Computed values

Within r2SCAN+rVV10, F-43m CdSe(110) on Fdd2 Ag2O3(010) is found to have an interfacial work of separation of 2.06 J/m2, a minimum distance across the interface d_min of 1.70 Å and an interface dipole of -0.320 eV.
Within r2SCAN+rVV10 with HSE06 band edges, Fm-3m SrF2(111) on C2/c Bi2Se3O10(100) is found to have a VBO (SrF2 − Bi2Se3O10) of -1.14 eV and a CBO (SrF2 − Bi2Se3O10) of 3.24 eV.